{"formula": "Hg2ZnSeTe2", "sg": "P3m1", "xc": "PBEsol", "Hill-averaged shear modulus GH [GPa]": 15.03, "Young's modulus E in the Hill approximation [GPa]": 40.62, "C11 [GPa]": 65.80, "C12 [GPa]": 34.56, "C13 [GPa]": 32.26, "C33 [GPa]": 82.45}
{"formula": "AlGa4NP4", "sg": "R3m", "xc": "PET-OMAD-S (machine-learned potential)", "Hill-averaged shear modulus GH [GPa]": 45.45, "Young's modulus E in the Hill approximation [GPa]": 116.9, "C11 [GPa]": 151.5, "C12 [GPa]": 63.09, "C13 [GPa]": 49.46, "C33 [GPa]": 191.6}
{"formula": "AgNi3Cu3Al", "sg": "R3m", "xc": "EAM (force field)", "Hill-averaged shear modulus GH [GPa]": 25.10, "Young's modulus E in the Hill approximation [GPa]": 70.69, "C11 [GPa]": 203.0, "C12 [GPa]": 105.3, "C13 [GPa]": 80.30, "C33 [GPa]": 219.6}
{"formula": "MnCo7", "sg": "Fm-3m", "xc": "MEAM (force field)", "Hill-averaged shear modulus GH [GPa]": 80.26, "Young's modulus E in the Hill approximation [GPa]": 211.5, "C11 [GPa]": 271.3, "C12 [GPa]": 153.9, "C44 [GPa]": 98.99, "νH": 0.317}
{"formula": "In4Ga2Sb3As3", "sg": "P-4m2", "xc": "SG4", "Hill-averaged shear modulus GH [GPa]": 23.55, "Young's modulus E in the Hill approximation [GPa]": 61.36, "C11 [GPa]": 85.38, "C12 [GPa]": 29.08, "C13 [GPa]": 40.95, "C33 [GPa]": 74.47}
{"formula": "Co3Ni7", "sg": "Amm2", "xc": "EAM (force field)", "Hill-averaged shear modulus GH [GPa]": 91.38, "Young's modulus E in the Hill approximation [GPa]": 236.9, "νH": 0.296, "longitudinal sound speed in the polycrystalline material [km s⁻¹]": 6.133, "transverse elastic wave velocity in the polycrystal [km s⁻¹]": 3.298, "Debye temperature from elastic constants [K]": 484.1}
{"formula": "Zn2Hg2SSe3", "sg": "P3m1", "case": "with the lattice vectors of Cd2Hg2SSe3", "xc": "PBEsol", "Hill-averaged shear modulus GH [GPa]": 19.74, "Young's modulus E in the Hill approximation [GPa]": 49.33, "C11 [GPa]": 57.49, "C12 [GPa]": 21.06, "C13 [GPa]": 15.68, "C33 [GPa]": 76.41}
{"formula": "LaRu2CP", "sg": "Cmcm", "xc": "SevenNet-0 (machine-learned potential)", "Hill-averaged shear modulus GH [GPa]": 29.46, "Young's modulus E in the Hill approximation [GPa]": 83.54, "νH": 0.418, "longitudinal sound speed in the polycrystalline material [km s⁻¹]": 5.081, "transverse elastic wave velocity in the polycrystal [km s⁻¹]": 1.911, "Debye temperature from elastic constants [K]": 257.2}
{"formula": "AgCu2MnSe4", "sg": "P1", "xc": "MACE-MPA-0 (machine-learned potential)", "Hill-averaged shear modulus GH [GPa]": 12.06, "Young's modulus E in the Hill approximation [GPa]": 33.67, "max. Γ phonon freq. (computed cell) [cm^-1]": 249.0, "total energy with respect to the I-42m-ordered phase [meV atom⁻¹]": 6.713, "νH": 0.396, "longitudinal sound speed in the polycrystalline material [km s⁻¹]": 3.581}
{"formula": "Hg6S2SeTe3", "sg": "P3m1", "xc": "Stillinger-Weber (force field)", "Hill-averaged shear modulus GH [GPa]": 16.25, "Young's modulus E in the Hill approximation [GPa]": 43.93, "C11 [GPa]": 69.90, "C12 [GPa]": 39.37, "C13 [GPa]": 36.73, "C33 [GPa]": 79.12}
{"formula": "La6SiC2I6", "sg": "C2/m", "xc": "SevenNet-l3i5+D3(BJ) (machine-learned potential)", "Hill-averaged shear modulus GH [GPa]": 12.00, "Young's modulus E in the Hill approximation [GPa]": 31.41, "νH": 0.309}
{"formula": "BaMgPH", "sg": "P4/nmm", "case": "with the lattice vectors of BaMgAsH", "xc": "r2SCAN", "Hill-averaged shear modulus GH [GPa]": 25.14, "Young's modulus E in the Hill approximation [GPa]": 60.71, "C11 [GPa]": 89.32, "C12 [GPa]": 4.92, "C13 [GPa]": 20.98}
{"formula": "Mg2Pb2P3As", "sg": "C2", "case": "with the lattice vectors of Mg2Sn2P3As", "xc": "PET-MAD-S 1.6 (machine-learned potential)", "Hill-averaged shear modulus GH [GPa]": 21.38, "Young's modulus E in the Hill approximation [GPa]": 57.80, "νH": 0.352, "longitudinal sound speed in the polycrystalline material [km s⁻¹]": 4.295, "transverse elastic wave velocity in the polycrystal [km s⁻¹]": 2.053, "Debye temperature from elastic constants [K]": 232.6}
{"formula": "rock-salt CsCl", "observed": "CsCl (Pm-3m): Young's modulus 25 GPa; CsCl (cubic, Pm-3m): shear modulus 10 GPa (293 K, polycrystal average from single-crystal data)", "xc": "PBEsol", "Hill-averaged shear modulus GH [GPa]": 6.72, "Young's modulus E in the Hill approximation [GPa]": 17.51, "C11 [GPa]": 34.46, "C12 [GPa]": 5.07, "C44 [GPa]": 3.73}
{"formula": "CaYSe2", "sg": "P6_3/mmc", "xc": "SevenNet-l3i5 (machine-learned potential)", "Hill-averaged shear modulus GH [GPa]": 24.15, "Young's modulus E in the Hill approximation [GPa]": 62.97, "energy relative to the R-3m phase [meV atom⁻¹]": 40.22, "νH": 0.303, "longitudinal sound speed in the polycrystalline material [km s⁻¹]": 4.277, "transverse elastic wave velocity in the polycrystal [km s⁻¹]": 2.272}
{"formula": "Hf6MoCu", "sg": "Pmmm", "case": "with the lattice vectors of Ti6MoCu", "xc": "MACE-MPA-0 (machine-learned potential)", "Hill-averaged shear modulus GH [GPa]": 56.87, "Young's modulus E in the Hill approximation [GPa]": 158.4, "νH": 0.393, "longitudinal sound speed in the polycrystalline material [km s⁻¹]": 4.506, "transverse elastic wave velocity in the polycrystal [km s⁻¹]": 1.893, "Debye temperature from elastic constants [K]": 252.4}
{"formula": "Ba3SnBr2", "sg": "Immm", "xc": "PET-OMat-S (machine-learned potential)", "Hill-averaged shear modulus GH [GPa]": 9.24, "Young's modulus E in the Hill approximation [GPa]": 23.39, "νH": 0.266, "longitudinal sound speed in the polycrystalline material [km s⁻¹]": 2.541, "transverse elastic wave velocity in the polycrystal [km s⁻¹]": 1.433, "Debye temperature from elastic constants [K]": 136.0}
{"formula": "Nb4WMo3", "sg": "I4/mmm", "case": "ordered I4/mmm structure with 50% unlike-atom pairs", "xc": "PET-MAD-S 1.6 (machine-learned potential)", "Hill-averaged shear modulus GH [GPa]": 59.43, "Young's modulus E in the Hill approximation [GPa]": 157.5, "max. Γ phonon freq. (computed cell) [cm^-1]": 222.8, "total energy with respect to the P4/mmm-ordered phase [meV atom⁻¹]": 6.118, "νH": 0.325, "longitudinal sound speed in the polycrystalline material [km s⁻¹]": 4.702}
{"formula": "KCuC2", "sg": "P4/mmm", "xc": "SevenNet-0 (machine-learned potential)", "Hill-averaged shear modulus GH [GPa]": 16.37, "Young's modulus E in the Hill approximation [GPa]": 41.89, "C11 [GPa]": 24.98, "C12 [GPa]": 14.89, "C13 [GPa]": -5.98, "C33 [GPa]": 350.5}
{"formula": "MgLa2Zn3", "sg": "P4/mmm", "xc": "SevenNet-0 (machine-learned potential)", "Hill-averaged shear modulus GH [GPa]": 12.89, "Young's modulus E in the Hill approximation [GPa]": 34.96, "C11 [GPa]": 48.10, "C12 [GPa]": 34.53, "C13 [GPa]": 33.98, "C33 [GPa]": 64.92}
{"formula": "CsAgCdSe2", "sg": "I-4m2", "xc": "BLYP", "Hill-averaged shear modulus GH [GPa]": 7.99, "Young's modulus E in the Hill approximation [GPa]": 20.96, "C11 [GPa]": 43.52, "C12 [GPa]": 6.52, "C13 [GPa]": 10.35}
{"formula": "MgCdHg2S4", "sg": "R3m", "xc": "PET-MAD-S 1.6+D3(BJ) (machine-learned potential)", "Hill-averaged shear modulus GH [GPa]": 13.54, "Young's modulus E in the Hill approximation [GPa]": 37.71, "C11 [GPa]": 81.68, "C12 [GPa]": 50.20, "C13 [GPa]": 44.00, "C33 [GPa]": 89.16}
{"formula": "MgYCu4", "sg": "F-43m", "xc": "PET-MAD-S 1.6 (machine-learned potential)", "Hill-averaged shear modulus GH [GPa]": 37.65, "Young's modulus E in the Hill approximation [GPa]": 98.64, "C11 [GPa]": 123.8, "C12 [GPa]": 67.96, "C44 [GPa]": 46.01, "νH": 0.310}
{"formula": "Cu6BiSn", "sg": "P-6m2", "xc": "SevenNet-l3i5 (machine-learned potential)", "Hill-averaged shear modulus GH [GPa]": 11.14, "Young's modulus E in the Hill approximation [GPa]": 32.06, "C11 [GPa]": 85.45, "C12 [GPa]": 81.30, "C13 [GPa]": 82.50, "C33 [GPa]": 160.8}